Relaxed structures from a DFT study of Ru(cod)(CO)3 adsorbed on Ru(0001) precovered with 7.5 O per nm²

They can include metastable forms and reference structures, such as a clean host or a free molecule. Learned potentials proposed many of the starting structures, and made any amorphous part.

A slab (C11H12O15Ru101), relaxed in rev-vdW-DF2 with the first 50 atoms held:
139
Lattice="13.5531 0 0 -6.7765 11.7373 0 0 0 27.5" pbc="T T F"
Ru 0 1.565 6
Ru 2.711 1.565 6
Ru 5.421 1.565 6
Ru 8.132 1.565 6
Ru 10.842 1.565 6
Ru -1.355 3.912 6
Ru 1.355 3.912 6
Ru 4.066 3.912 6
Ru 6.777 3.912 6
Ru 9.487 3.912 6
Ru -2.711 6.26 6
Ru 0 6.26 6
Ru 2.711 6.26 6
Ru 5.421 6.26 6
Ru 8.132 6.26 6
Ru -4.066 8.607 6
Ru -1.355 8.607 6
Ru 1.355 8.607 6
Ru 4.066 8.607 6
Ru 6.776 8.607 6
Ru -5.421 10.955 6
Ru -2.711 10.955 6
Ru 0 10.955 6
Ru 2.711 10.955 6
Ru 5.421 10.955 6
Ru 1.355 0.782 8.138
Ru 4.066 0.782 8.138
Ru 6.777 0.782 8.138
Ru 9.487 0.782 8.138
Ru 12.198 0.782 8.138
Ru 0 3.13 8.138
Ru 2.711 3.13 8.138
Ru 5.421 3.13 8.138
Ru 8.132 3.13 8.138
Ru 10.843 3.13 8.138
Ru -1.355 5.477 8.138
Ru 1.355 5.477 8.138
Ru 4.066 5.477 8.138
Ru 6.777 5.477 8.138
Ru 9.487 5.477 8.138
Ru -2.711 7.825 8.138
Ru 0 7.825 8.138
Ru 2.711 7.825 8.138
Ru 5.421 7.825 8.138
Ru 8.132 7.825 8.138
Ru -4.066 10.172 8.138
Ru -1.355 10.172 8.138
Ru 1.355 10.172 8.138
Ru 4.066 10.172 8.138
Ru 6.777 10.172 8.138
Ru 9.48 3.905 10.249
Ru 5.417 1.549 10.279
Ru 0.02 1.561 10.296
Ru 2.707 1.574 10.256
Ru 8.149 1.579 10.276
Ru 10.833 1.566 10.285
Ru -1.355 3.902 10.289
Ru 1.373 3.92 10.251
Ru 4.052 3.895 10.299
Ru 6.79 3.908 10.277
Ru 2.696 6.25 10.301
Ru 8.125 6.246 10.285
Ru -2.709 6.277 10.296
Ru 0.016 6.26 10.257
Ru 5.434 6.268 10.259
Ru -4.059 8.6 10.253
Ru -1.344 8.597 10.253
Ru 1.346 8.598 10.301
Ru 4.081 8.614 10.263
Ru 6.767 8.599 10.3
Ru -2.721 10.947 10.315
Ru 5.409 10.948 10.282
Ru -5.42 10.959 10.259
Ru -0.008 10.955 10.285
Ru 2.72 10.954 10.265
Ru 12.191 0.837 12.332
Ru 4.151 0.74 12.402
Ru 6.692 0.732 12.402
Ru 1.326 0.754 12.424
Ru 9.507 0.772 12.431
Ru -0.073 3.069 12.402
Ru 5.39 3.111 12.364
Ru 10.939 3.115 12.402
Ru 2.752 3.157 12.442
Ru 4.018 5.443 12.38
Ru -1.378 5.48 12.365
Ru 6.774 5.516 12.443
Ru 9.526 5.487 12.369
Ru -2.766 7.805 12.42
Ru 0.061 7.833 12.44
Ru 2.66 7.793 12.387
Ru 8.117 7.764 12.382
Ru -4.101 10.144 12.443
Ru 1.313 10.143 12.373
Ru 4.11 10.18 12.445
Ru 6.715 10.169 12.38
Ru -1.347 10.262 12.392
Ru 8.144 3.132 12.476
Ru 1.396 5.496 12.47
Ru 5.461 7.844 12.454
O 2.809 1.526 13.607
O 8.066 1.481 13.621
O 1.275 3.846 13.625
O 6.689 3.909 13.63
O 9.653 3.973 13.646
O 5.346 6.238 13.643
O 4.017 8.569 13.63
O -1.346 8.698 13.593
O 2.673 10.907 13.62
O -0.067 6.224 13.655
O -4.144 8.523 13.685
O -5.539 10.922 13.661
H -1.992 6.908 15.36
H -3.059 5.523 15.568
H 0.554 7.436 15.748
H -1.378 8.778 15.99
C -2.529 6.318 16.117
H -4.009 7.919 16.14
C -3.558 7.19 16.845
C 0.237 7.556 16.801
C -0.792 8.697 16.918
C -1.509 5.667 17.035
H -0.249 9.649 17.013
H -1.603 4.584 17.154
H 9.167 6.558 17.2
C -0.252 6.222 17.316
H 1.143 7.826 17.363
H 0.541 5.525 17.605
C -2.998 7.938 18.03
C -1.752 8.576 18.092
H -3.755 8.293 18.737
H -1.652 9.342 18.866
Ru -1.563 6.533 19.179
C -1.24 4.761 19.793
C -0.041 7.388 19.98
O -0.99 3.691 20.146
O 0.863 7.903 20.474
C -2.848 6.765 20.569
O -3.596 6.928 21.433
